| formula | space group | system | method | remark | result |
|---|---|---|---|---|---|
| orthorhombic ordered AlP0.6Sb0.4 | Imm2 | - | r2SCAN+rVV10 | - | hole mass (harmonic mean over directions) 0.327 m_e |
| tetragonal NbHfO4 | P-421m | - | MS-B86bl | - | density of states within about 0.4 eV of the Fermi level 0.561 states/eV per atom |
| tetragonal Ir2CaGe2 | I4/mmm | point defect V_Ge[0], simulation box of 25 atoms | r2SCAN | - | mean outward shift of the defect site's first shell of neighbours -0.059 Å; largest shift of a host atom 0.111 Å |
| Sr4Zn | Pm-3m | neutral Zn vacancy, 35-atom cell, Sr-rich | MACE-MPA-0 (machine-learned potential) | - | formation energy 0.04 eV |
| HfTa4VC4 | P2/m | S substituting for C (next to 2 Hf, 3 Ta and 1 V), 1 in 16 | AM05 | doubtful: it includes the strain energy of another functional's geometry | substitution energy 1.22 eV |
| orthorhombic La4Mg3 | Cmmm | point defect V_Mg[0] (site 1 of 2), 28-atom cell, Mg-rich growth conditions | r2SCAN+SOC | doubtful: it includes the strain energy of another functional's geometry | formation energy 0.95 eV |
| K2ThF6 | P-62m | Ba substituting for K, 1 in 12 | r2SCAN+D3(BJ)-ATM | - | net spin moment of the cell 1 μB; largest spin moment on one atom 0.103 μB |
| HfFePtAl | F-43m | (110) surface, 4.4 Å film | PBEsol+DMFT | - | largest lasting moment of a d shell in the paramagnet 1.176 μB; largest instantaneous moment of a d shell 2.077 μB; mass enhancement of the quasiparticles 2.171 |
| rhombohedral NiRu3Sc2 | R-3m | point defect Zr_Sc, 1/8 substitution | r2SCAN+rVV10 | - | density of states within about 0.4 eV of the Fermi level 0.797 states/eV per atom |
| tetragonal InBa5Si2 | I4/mcm | point defect V_Si[0], simulation box of 32 atoms | r2SCAN | - | mean outward shift of the defect site's first shell of neighbours 0.012 Å; largest shift of a host atom 0.243 Å |
| Co7Cu | Imm2 | (100) surface, 6.1 Å film | MACE-MPA-0 (machine-learned potential) | - | surface energy 2.44 J/m2 |
| MgVO2 | C2/m | - | r2SCAN | - | lattice constant a 5.067 Å; lattice constant b 3.023 Å; lattice constant c 5.289 Å |
| (001) orthorhombic In5NiPd6 surface | Immm | film thickness 19.4 Å | r2SCAN | - | mean distance to the nearest neighbour 2.724 Å; distance between the film's outermost nuclei 17.95 Å; shortest distance between two atoms 2.661 Å |
| MgWRh2 | P4/mmm | (110) surface, 4.0 Å film | PBEsol | - | density of states within about 0.2 eV of the Fermi level 0.861 states/eV per atom |
| cubic In2NiPd | Fm-3m | - | MACE-MPA-0 (machine-learned potential) | - | longitudinal speed of sound in a polycrystal 3.957 km/s; transverse speed of sound in a polycrystal 1.674 km/s; elastic Debye temperature 219.9 K |
| (110) tetragonal PtLaAs surface | I41md | film thickness 7.4 Å | r2SCAN+SOC | doubtful: it includes the strain energy of another functional's geometry | surface energy 1.03 J/m2 |
| Zr2BiO2 | I4/mmm | (101) surface, 7.1 Å film | r2SCAN | - | ionization potential 2.64 eV |
| SnTeS4 | - | point defect Te_S[0] (next to 1 Sn and 2 Te) in a sheet, simulation box of 36 atoms | HSE06 | doubtful | ionization potential 6.35 eV |
| orthorhombic Ni3Co13 | Amm2 | - | r2SCAN | - | lattice constant a 4.932 Å; lattice constant b 8.015 Å; lattice constant c 8.594 Å |
| tetragonal CoFe8 | I4/mmm | - | GAM | - | density of states within about 0.4 eV of the Fermi level 0.711 states/eV per atom; spin polarisation near the Fermi level -63.51 %; largest spin moment on one atom 2.739 μB |
| Pb3O4 | P42/mbc | Ge substituting for Pb (6-fold site), 1 in 12 | PBEsol | - | substitution energy -2.22 eV |
| RhHfSi | - | (100)-oriented slab, thickness ≈ 13 Å | LDA | - | work function 3.00 eV |
| Ir3Rh | Pm-3m | (111) surface, 4.4 Å film | MS1 | doubtful | density of states within about 0.2 eV of the Fermi level 1.306 states/eV per atom |
| (100) tetragonal Pt2FeTa surface | I4/mmm | film thickness 5.7 Å | PBEsol | - | calculated band gap 0.00 eV |